Calculated properties

Q: What does RPBE give for S at the (11-21)[1-100] symmetric tilt grain boundary in hcp Ru (1.19 solute atoms per nm²) (remark: the same calculation in r2SCAN missed its lab check)?
A: The lowest segregation energy E_seg,min with respect to the most stable solute site in bulk Ru (negative if bound) is -1.26 eV.

Q: What does ωB97X-D3(BJ) give for gaseous Rh(allyl)(CO)2⁻ (doublet, anion of: (allyl)dicarbonylrhodium)?
A: The zero-point vibrational energy (ZPVE) is 2.301 eV.

Q: What does optB86b-vdW give for a 5-layer stack of WSe2 in AbA CaC BcB AbA BaB stacking (site letters run upward through the stack, cations lowercase and anions uppercase) (remark: not checked against measurements)?
A: The in-plane lattice constant held at the single-layer value is 3.297 Å, the interlayer binding energy per van der Waals gap is 24.98 meV/Å^2, the potential step (top vacuum minus bottom vacuum) is 152.5 mV and the 2D sheet polarization normal to the plane (positive toward the top) is 1.350 pC/m.

Task: estimate the B2GP-PLYP-D3(BJ)//ωB97X-D3(BJ) result for dissociative electron attachment to gas-phase PH2Cl yielding PHCl⁻ + H (remark: not checked against measurements).
Answer: thermodynamic threshold (T = 0 K) 1.81 eV

Task: estimate the HSE06 hybrid DFT result for a V_Zr center in monoclinic zirconia in P2_1/c, no. 14 (charge -1, spin 1/2, about C1 symmetry, nucleus: Zr with 7 O at 2.04 to 2.39 Å, 3.34 Å from the atom with the most spin) (remark: the state is in doubt).
Answer: ⁹¹Zr nuclear quadrupole coupling constant (NQCC) -43.5 MHz, asymmetry parameter η 0.45, site spin magnetisation (Voronoi-cell integration) -0.002 electrons, N_s↑ − N_s↓ in the atom's PAW sphere -0.001 electrons and d-projected spin magnetization within the atom's PAW sphere -0.001 electrons

Q: What does G0W0 from r²SCAN + r²SCAN relaxation energies give for a N_O center in monoclinic gallium oxide (4i lattice site, nearest-neighbour shell of 3 Ga atoms, mean separation 1.87 Å) (remark: the host's gap may be too narrow; not converged with the cell's size; not checked against measurements)?
A: The charge-state transition level (0/-1) referenced to the VBM is 3.35 eV.
Experimentally, Ga2O3 (β, C2/m) has a defect level above the valence band of 0.165 eV (film, for N, acceptor).

Task: estimate the B3LYP-D4/C-PCM with 12 explicit outer waters result for [Ni(C5H7O2)(H2O)4]+ (solvent: water) (octahedral, triplet, ligand bound by 2 carbonyl O; ligand, in any protonation state: acetylacetonate).
Answer: mean bond length from Ni to the ligand's carbonyl O 2.032 Å, d_avg(Ni–OH₂) 2.123 Å, n_HB donated to outer-shell waters 8 and n_HB accepted from outer-shell waters 6

Task: estimate the HSE06-D3//r²SCAN+rVV10 result for pyridine adsorbed on Si(100)-(2×1), with one F on each dimer atom (coverage 0.85 × 10¹⁴ cm⁻², molecular state) (remark: not checked against measurements; at best metastable, as a reacted form is lower in r2SCAN+rVV10).
Answer: binding energy to the surface (negative if bound) -0.60 eV

Q: What does ωB97M-V//ωB97X-D3(BJ) give for gaseous In(allyl)2 (name: bis(allyl)indium)?
A: The C-centred 2p character of the orbital holding the additional electron in the structurally relaxed anion is 44 %, the In-centred 5p character of the orbital holding the additional electron in the structurally relaxed anion is 26 %, the In-centred 5s character of the orbital holding the additional electron in the structurally relaxed anion is 22 % and the √⟨r²⟩ of the excess-electron orbital at the anion's equilibrium structure is 2.6 Å.

Task: estimate the r²SCAN-D4//ωB97X-D3(BJ) result for the gas-phase dissociative ionization e⁻ + InCl2(NEt2) → InCl(NEt2) + Cl⁺ + 2 e⁻ (remark: not checked against measurements).
Answer: thermodynamic threshold (T = 0 K) 16.59 eV

Q: What does LAK on r²SCAN geometries give for a Zn atom (bonded to 4 O at 1.93 to 1.98 Å) in amorphous oxide of Ga and Zn in the atomic ratio 1:1 (defect-free, melt-quenched sample 2) (remark: such values missed their lab check; a learned potential made the glass)?
A: The electric quadrupole interaction constant C_Q(⁶⁷Zn) is -7.0 MHz.

Q: What does ωB97X-D3(BJ) give for gaseous NiH (name: nickel monohydride)?
A: The R_Ni–H is 1.482 Å.